Calculated properties

Formula	System	Theory	Remark	Result
amorphous InGaZnO$_4$ generated with a cooling rate of 3 K/ps	O atom (bonded to 2 Ga and 2 Zn; 2.34 Å from the defect) at an O vacancy (charge 0; the missing O was bonded to 1 Ga and 2 Zn; nearest metals Ga at 1.4 Å, Zn at 1.8 Å, Zn at 1.9 Å, Ga at 2.9 Å and Ga at 3.0 Å)	LAK on r²SCAN geometries	such values missed their lab check; a learned potential made the glass; the sign means little, as η is near 1	electric quadrupole coupling constant C_Q of the O-17 nucleus 3.06 MHz
In-Zn-O in the amorphous phase (In:Zn at. ratio 1:3)	O atom (bonded to 2 In and 2 Zn; 3.28 Å from the defect) at an O vacancy holding one H (charge -1; as H on metal; the missing O was bonded to 1 In and 3 Zn; nearest metals In at 1.4 Å, Zn at 1.8 Å, Zn at 2.1 Å, Zn at 2.7 Å and Zn at 3.3 Å)	r²SCAN	such values missed their lab check; a learned potential made the glass; it may ionize in a larger cell; metals trap two of the electrons, and in HSE06 such forms are almost never as stable as charge +1; the sign means little, as η is near 1	electric quadrupole coupling constant C_Q of the O-17 nucleus 2.45 MHz; quadrupolar asymmetry parameter η$_Q$ 0.98
amorphous multicomponent oxide with In, Ga and Zn cations in a mole ratio of 2:2:1	O atom (bonded to 3 In at 2.00 to 2.10 Å), quenched structure 1, no defects	r²SCAN with semicore states	such values missed their lab check; a learned potential made the glass	electric quadrupole coupling constant C_Q of the O-17 nucleus 4.46 MHz
amorphous In-Ga-Zn oxide (In:Ga:Zn = 4:2:3)	O atom (bonded to 2 In and 2 Zn; 3.65 Å from the defect) at an O vacancy holding two H (charge +2; as one H on metal and a hydroxyl; the missing O was bonded to 2 In and 2 Ga; nearest metals Ga at 1.8 Å, Ga at 2.2 Å, In at 2.4 Å, In at 2.5 Å and Zn at 3.5 Å)	LAK on r²SCAN geometries	such values missed their lab check; a learned potential made the glass	electric quadrupole coupling constant C_Q of the O-17 nucleus -1.81 MHz
amorphous In-Ga-Zn oxide (In:Ga:Zn = 1:2:1)	O atom (bonded to 1 In, 1 Ga and 1 Zn; 3.23 Å from the defect) at an O vacancy (charge +2; the missing O was bonded to 3 In; nearest metals In at 2.3 Å, In at 2.5 Å, In at 2.7 Å, Ga at 3.3 Å and Ga at 3.9 Å)	r²SCAN	such values missed their lab check; a learned potential made the glass	electric quadrupole coupling constant C_Q of the O-17 nucleus 5.40 MHz; quadrupolar asymmetry parameter η$_Q$ 0.47
amorphous multicomponent oxide with In, Ga and Zn cations in a mole ratio of 2:1:2	O atom (bonded to 1 Ga and 2 Zn at 1.84 to 1.92 Å), quenched structure 4, no defects	HSE06 on r²SCAN geometries	such values missed their lab check; a learned potential made the glass	electric quadrupole coupling constant C_Q of the O-17 nucleus 5.33 MHz
amorphous multicomponent oxide with In, Ga and Zn cations in a mole ratio of 1:1:4	O atom (bonded to 2 In and 1 Zn; 2.62 Å from the defect) at an O vacancy holding two H (charge +2; as one H on metal and a hydroxyl; the missing O was bonded to 2 Ga and 1 Zn; nearest metals Ga at 1.8 Å, Zn at 1.9 Å, Ga at 2.0 Å, Ga at 3.2 Å and Ga at 3.4 Å)	r²SCAN	such values missed their lab check; a learned potential made the glass	electric quadrupole coupling constant C_Q of the O-17 nucleus 4.46 MHz; quadrupolar asymmetry parameter η$_Q$ 0.69
amorphous multicomponent oxide with In, Ga and Zn cations in a mole ratio of 4:1:1	O atom (bonded to 4 In at 2.10 to 2.33 Å), quenched structure 2, no defects	r²SCAN	such values missed their lab check; a learned potential made the glass; the sign means little, as η is near 1	electric quadrupole coupling constant C_Q of the O-17 nucleus 2.30 MHz; quadrupolar asymmetry parameter η$_Q$ 0.92
amorphous In-Ga-Zn oxide (In:Ga:Zn = 1:3:2)	O atom (bonded to 1 In and 2 Zn at 1.92 to 2.05 Å), defect-free, quenched sample 7	HSE06 on r²SCAN geometries	such values missed their lab check; a learned potential made the glass	electric quadrupole coupling constant C_Q of the O-17 nucleus -3.69 MHz
amorphous multicomponent oxide with In, Ga and Zn cations in a mole ratio of 1:4:1	O atom (neighbours Ga at 1.87 Å (which has 4 O), Ga at 1.92 Å (4 O), Ga at 2.12 Å (5 O); 3.95 Å from the defect) at an O vacancy (charge +2; the missing O was bonded to 1 In and 2 Ga; nearest metals Ga at 2.4 Å, In at 2.5 Å, Ga at 2.9 Å, Ga at 2.9 Å and Ga at 3.3 Å)	HSE06 on r²SCAN geometries	such values missed their lab check; a learned potential made the glass	electric quadrupole coupling constant C_Q of the O-17 nucleus 4.59 MHz; quadrupolar asymmetry parameter η$_Q$ 0.73
amorphous multicomponent oxide with In, Ga and Zn cations in a mole ratio of 2:3:1	O atom (bonded to 1 In and 2 Ga; 3.75 Å from the defect) at interstitial H (charge -1; as H on metal; nearest metals Zn at 1.6 Å, Ga at 1.9 Å, Zn at 2.3 Å, Ga at 2.8 Å and Ga at 3.0 Å)	LAK on r²SCAN geometries	such values missed their lab check; a learned potential made the glass; usually not the lowest form at this charge	electric quadrupole coupling constant C_Q of the O-17 nucleus 5.86 MHz
amorphous In-Zn oxide (In:Zn = 5:1)	O atom (bonded to 2 In and 2 Zn; 3.37 Å from the defect) at an O vacancy holding one H (charge +1; as H on metal; the missing O was bonded to 4 In; nearest metals In at 2.0 Å, In at 2.2 Å, In at 2.8 Å, In at 3.0 Å and In at 3.6 Å)	HSE06 on r²SCAN geometries	such values missed their lab check; a learned potential made the glass	electric quadrupole coupling constant C_Q of the O-17 nucleus -3.20 MHz
In-Zn-O in the amorphous phase (In:Zn at. ratio 1:1)	O atom (bonded to 4 In; 3.80 Å from the defect) at interstitial H (charge +1; as a hydroxyl; nearest metals Zn at 2.4 Å, In at 2.5 Å, Zn at 2.6 Å, In at 2.6 Å and In at 2.7 Å)	HSE06 on r²SCAN geometries	such values missed their lab check; a learned potential made the glass	electric quadrupole coupling constant C_Q of the O-17 nucleus 1.65 MHz
amorphous In-Ga oxide (In:Ga = 1:1)	O atom (bonded to 2 In and 2 Ga at 1.94 to 2.28 Å), defect-free, quenched sample 3	r²SCAN	such values missed their lab check; a learned potential made the glass; the sign means little, as η is near 1	electric quadrupole coupling constant C_Q of the O-17 nucleus -1.06 MHz; quadrupolar asymmetry parameter η$_Q$ 0.93
amorphous In-Ga-Zn oxide (In:Ga:Zn = 2:1:1)	O atom (bonded to 2 In and 1 Ga; 2.04 Å from the defect) at interstitial H (charge -1; as a hydroxyl; nearest metals Ga at 2.4 Å, In at 2.5 Å, In at 2.6 Å, Zn at 2.7 Å and In at 3.0 Å)	LAK on r²SCAN geometries	such values missed their lab check; a learned potential made the glass; it may ionize in a larger cell; metals trap two of the electrons, and in HSE06 such forms are almost never as stable as charge +1	electric quadrupole coupling constant C_Q of the O-17 nucleus 4.59 MHz
amorphous multicomponent oxide with In, Ga and Zn cations in a mole ratio of 5:1:6	O atom (bonded to 2 In and 1 Zn at 1.91 to 2.09 Å), quenched structure 4, no defects	LAK on r²SCAN geometries	such values missed their lab check; a learned potential made the glass	electric quadrupole coupling constant C_Q of the O-17 nucleus 4.88 MHz
amorphous multicomponent oxide with In, Ga and Zn cations in a mole ratio of 5:1:3	O atom (bonded to 1 In, 1 Ga and 2 Zn at 1.83 to 2.31 Å), quenched structure 4, no defects	r²SCAN	such values missed their lab check; a learned potential made the glass	electric quadrupole coupling constant C_Q of the O-17 nucleus 2.61 MHz; quadrupolar asymmetry parameter η$_Q$ 0.55
amorphous multicomponent oxide with In, Ga and Zn cations in a mole ratio of 3:1:1	O atom (bonded to 3 In at 2.04 to 2.16 Å), quenched structure 3, no defects	LAK on r²SCAN geometries	such values missed their lab check; a learned potential made the glass	electric quadrupole coupling constant C_Q of the O-17 nucleus 2.72 MHz
In-Ga-O in the amorphous phase (In:Ga at. ratio 1:2)	O atom (bonded to 2 In and 2 Ga; 2.61 Å from the defect) at interstitial H (charge -1; as H on metal; nearest metals Ga at 1.8 Å, In at 1.9 Å, In at 2.7 Å, Ga at 2.9 Å and Ga at 3.4 Å)	LAK on r²SCAN geometries	such values missed their lab check; a learned potential made the glass; usually not the lowest form at this charge	electric quadrupole coupling constant C_Q of the O-17 nucleus -1.97 MHz
amorphous multicomponent oxide with In, Ga and Zn cations in a mole ratio of 3:2:1	O atom (bonded to 2 In and 1 Ga; 3.23 Å from the defect) at an O vacancy (charge +2; the missing O was bonded to 2 In and 1 Ga; nearest metals In at 2.0 Å, In at 2.4 Å, Ga at 2.6 Å, Ga at 3.0 Å and Ga at 3.4 Å)	LAK on r²SCAN geometries	such values missed their lab check; a learned potential made the glass	electric quadrupole coupling constant C_Q of the O-17 nucleus 4.23 MHz
In-Ga-O in the amorphous phase (In:Ga at. ratio 3:1)	O atom (bonded to 3 In and 1 Ga; 3.91 Å from the defect) at an O vacancy (charge +2; the missing O was bonded to 4 In and 1 Ga; nearest metals Ga at 2.2 Å, In at 2.2 Å, In at 2.4 Å, In at 2.5 Å and In at 2.6 Å)	HSE06 on r²SCAN geometries	such values missed their lab check; a learned potential made the glass; includes a lasting rearrangement of the glass; the sign means little, as η is near 1	electric quadrupole coupling constant C_Q of the O-17 nucleus 3.34 MHz
amorphous multicomponent oxide with In, Ga and Zn cations in a mole ratio of 1:1:2	O atom (bonded to 3 In and 1 Zn; to 2 In and 1 Zn without the defect; 3.18 Å from the defect) at an O vacancy holding one H (charge -1; as H on metal; the missing O was bonded to 1 In, 1 Ga and 2 Zn; nearest metals Zn at 1.9 Å, Zn at 1.9 Å, In at 2.5 Å, Ga at 2.9 Å and In at 3.4 Å)	HSE06 on r²SCAN geometries	such values missed their lab check; a learned potential made the glass; it may ionize in a larger cell; metals trap two of the electrons, and in HSE06 such forms are almost never as stable as charge +1; includes a lasting rearrangement of the glass	electric quadrupole coupling constant C_Q of the O-17 nucleus 1.44 MHz
amorphous multicomponent oxide with In, Ga and Zn cations in a mole ratio of 10:1:1	O atom (bonded to 4 In at 2.16 to 2.19 Å), quenched structure 1, no defects	LAK on r²SCAN geometries	such values missed their lab check; a learned potential made the glass	electric quadrupole coupling constant C_Q of the O-17 nucleus -1.35 MHz
amorphous In-Ga oxide (In:Ga = 2:1)	O atom (bonded to 3 Ga; 2.64 Å from the defect) at an O vacancy (charge +2; the missing O was bonded to 3 In and 1 Ga; nearest metals Ga at 2.1 Å, In at 2.2 Å, In at 2.6 Å, In at 2.6 Å and Ga at 3.3 Å)	r²SCAN	such values missed their lab check; a learned potential made the glass	electric quadrupole coupling constant C_Q of the O-17 nucleus 4.79 MHz; quadrupolar asymmetry parameter η$_Q$ 0.51
a-In$_2$O$_3$	O atom (bonded to 4 In; 3.98 Å from the defect) at an O vacancy (charge +2; the missing O was bonded to 3 In; nearest metals In at 2.5 Å, In at 2.7 Å, In at 2.8 Å, In at 2.9 Å and In at 3.6 Å)	r²SCAN	such values missed their lab check; a learned potential made the glass	electric quadrupole coupling constant C_Q of the O-17 nucleus 1.82 MHz; quadrupolar asymmetry parameter η$_Q$ 0.46
In-Zn-O in the amorphous phase (In:Zn at. ratio 2:1)	O atom (bonded to 4 In; 3.94 Å from the defect) at an O vacancy holding one H (charge +1; as H on metal; the missing O was bonded to 2 In and 2 Zn; nearest metals In at 2.1 Å, Zn at 2.2 Å, Zn at 2.6 Å, In at 2.6 Å and Zn at 3.3 Å)	HSE06 on r²SCAN geometries	such values missed their lab check; a learned potential made the glass	electric quadrupole coupling constant C_Q of the O-17 nucleus 3.47 MHz